The tin-vacancy pair (Sn_Hf–V_O) in monoclinic hafnium dioxide (O site, CN = 3 (Hf), d_avg = 2.08 Å, M = 1 μB (q = +1), 0 μB (q = 0)) was studied in DD-r2SCAN + one-dimensional multiphonon theory with HSE06 coupling (remark: one charge is never the lowest (negative U); other routes probably dominate; such values missed their lab check badly, and real capture can be far faster), where its direct multiphonon capture cross-section at 300 K (electron capture at charge +1) equals 1.2e-21 cm².
Within r2SCAN + one-dimensional multiphonon theory with HSE06 coupling, mercury incorporated on the gallium sublattice in indium gallium zinc oxide (InGaZnO4) in P2/m (cation-ordered structure, total magnetic moment 0 μB for q = +1 and 1 μB for q = 0) (remark: a lower electronic state was found; one charge would lose its carrier to a band; other routes probably dominate; such values missed their lab check badly, and real capture can be far faster) is found to have a direct multiphonon capture cross-section at 300 K (electron capture at charge +1) of 5.7e-21 cm².
Within HSE06 + one-dimensional multiphonon theory, Re on Si's site in β-Si3N4 in P63/m (net spin 1 μB at charge -2 and 0 μB at charge -3) (remark: one charge is never the lowest (negative U); the repulsion is overstated; such values missed their lab check badly, and real capture can be far faster) is found to have a direct multiphonon capture cross-section at 300 K (electron capture at charge -2) of 3.4e-24 cm², a direct multiphonon capture cross-section at 450 K (electron capture at charge -2) of 3.8e-23 cm², a direct multiphonon capture coefficient at 300 K (electron capture at charge -2) of 4.7e-17 cm³/s and an activation energy of the capture cross-section near 300 K (electron capture at charge -2) of 0.15 eV.
Within HISS + one-dimensional multiphonon theory with HSE06 coupling, beryllium incorporated on the carbon sublattice in 4H-carborundum in P63mc (C(k) site, total magnetization 0 μ_B (q = +4) and 1 μ_B (q = +3)) (remark: it has rearranged away from the named sites; an unsure charge correction; the repulsion is overstated; such values missed their lab check badly, and real capture can be far faster) is found to have a direct multiphonon capture cross-section at 300 K (hole capture at charge +3) of 1.2e-22 cm².
Within r2SCAN + one-dimensional multiphonon theory with HSE06 coupling, nitrogen incorporated on the silicon sublattice in zinc-blende Si0.5Ge0.5 (ordered alloy, total magnetic moment 1 μB for q = 0 and 0 μB for q = -1, metastable configuration for q = -1) (remark: the same atoms are lower as another defect; other routes probably dominate; such values missed their lab check badly, and real capture can be far faster) is found to have a direct multiphonon capture cross-section at 300 K (electron capture at charge 0) of 1.8e-16 cm².
Within HSE06 + one-dimensional multiphonon theory, the manganese-vacancy pair (Mn_Ga–V_Ga) in gallium(III) nitride (GaN) (μ_tot(q = +1) = 4 μB, μ_tot(q = 0) = 5 μB) (remark: the spin is unsure; a lower electronic state was found; from an extrapolated curve; other routes probably dominate; such values missed their lab check badly, and real capture can be far faster) is found to have a direct multiphonon capture cross-section at 300 K (electron capture at charge +1) of 6.3e-23 cm², a direct multiphonon capture cross-section at 150 K (electron capture at charge +1) of 3.7e-23 cm², a direct multiphonon capture cross-section at 450 K (electron capture at charge +1) of 2.1e-22 cm², a direct multiphonon capture coefficient at 300 K (electron capture at charge +1) of 1.6e-15 cm³/s and an activation energy of the capture cross-section near 300 K (electron capture at charge +1) of 0.06 eV.
Ta on Ge's site in diamond-cubic Ge in Fd-3m (net spin 1 μB at charge 0 and 2 μB at charge -1) was studied in r2SCAN + one-dimensional multiphonon theory with HSE06 coupling (remark: from an extrapolated curve; other routes probably dominate; such values missed their lab check badly, and real capture can be far faster), where its direct multiphonon capture cross-section at 300 K (hole capture at charge -1) equals 2.2e-20 cm².
The sulfur-chlorine pair (S_Si–Cl_i) in elemental silicon (Si) (μ_tot(q = +1) = 0 μB, μ_tot(q = 0) = 1 μB) was studied in HSE06 + one-dimensional multiphonon theory (remark: it has rearranged away from the named sites; one vibration describes it poorly; from an extrapolated curve; such values missed their lab check badly, and real capture can be far faster), where its direct multiphonon capture cross-section at 300 K (electron capture at charge +1) equals 7e-14 cm², its direct multiphonon capture cross-section at 150 K (electron capture at charge +1) equals 7.9e-14 cm², its direct multiphonon capture cross-section at 450 K (electron capture at charge +1) equals 5.3e-14 cm², its direct multiphonon capture coefficient at 300 K (electron capture at charge +1) equals 1.4e-06 cm³/s and its activation energy of the capture cross-section near 300 K (electron capture at charge +1) equals -0.01 eV.
Osmium incorporated on the zirconium sublattice in monoclinic zirconium oxide (μ_tot(q = +1) = 3 μB, μ_tot(q = 0) = 2 μB) was studied in r2SCAN + one-dimensional multiphonon theory with HSE06 coupling (remark: the host also self-traps holes; other routes probably dominate; such values missed their lab check badly, and real capture can be far faster), where its direct multiphonon capture cross-section at 300 K (hole capture at charge 0) equals 3.1e-21 cm².
Within HSE06 + one-dimensional multiphonon theory, iron incorporated on the indium sublattice in bixbyite indium sesquioxide in Ia-3 (at the In site with 6 O neighbors (average distance 2.18 Å), spin moment 3 μB in the +2 charge state and 4 μB in the +1 charge state, with the +1 charge state in a metastable structure) (remark: a lower electronic state was found; the carrier changes its orbital on the way; from an extrapolated curve; other routes probably dominate; depends on where the coupling is taken; such values missed their lab check badly, and real capture can be far faster) is found to have a direct multiphonon capture cross-section at 300 K (electron capture at charge +2) of 1.3e-17 cm², a direct multiphonon capture cross-section at 150 K (electron capture at charge +2) of 3.7e-18 cm², a direct multiphonon capture cross-section at 450 K (electron capture at charge +2) of 4.3e-17 cm², a direct multiphonon capture coefficient at 300 K (electron capture at charge +2) of 3.2e-10 cm³/s and an activation energy of the capture cross-section near 300 K (electron capture at charge +2) of 0.07 eV.
Interstitial C in beta-Ga2O3 in C2/m (net spin 1 μB at charge -1 and 0 μB at charge -2) was studied in r2SCAN + one-dimensional multiphonon theory with HSE06 coupling (remark: the host also self-traps holes; from an extrapolated curve; other routes probably dominate; such values missed their lab check badly, and real capture can be far faster), where its direct multiphonon capture cross-section at 300 K (hole capture at charge -2) equals 2.3e-21 cm².
Phosphorus incorporated on the gallium sublattice in gallium(III) arsenide (GaAs) (μ_tot(q = +2) = 0 μB, μ_tot(q = +1) = 1 μB) was studied in r2SCAN + one-dimensional multiphonon theory with HSE06 coupling (remark: other routes probably dominate; depends on where the coupling is taken; such values missed their lab check badly, and real capture can be far faster), where its direct multiphonon capture cross-section at 300 K (hole capture at charge +1) equals 4.7e-18 cm².
Within HSE06 + one-dimensional multiphonon theory, a hydrogen interstitial in hexagonal lanthanum(III) oxide in P-3m1 (μ_tot(q = +1) = 0 μB, μ_tot(q = 0) = 1 μB) (remark: one charge is never the lowest (negative U); from an extrapolated curve; near or past the s-wave limit, so it only shows fast capture; such values missed their lab check badly, and real capture can be far faster) is found to have a direct multiphonon capture cross-section at 300 K (electron capture at charge +1) of 8.7e-14 cm², a direct multiphonon capture cross-section at 150 K (electron capture at charge +1) of 1.2e-13 cm², a direct multiphonon capture cross-section at 450 K (electron capture at charge +1) of 7.2e-14 cm², a direct multiphonon capture coefficient at 300 K (electron capture at charge +1) of 9.9e-07 cm³/s and an activation energy of the capture cross-section near 300 K (electron capture at charge +1) of -0.01 eV.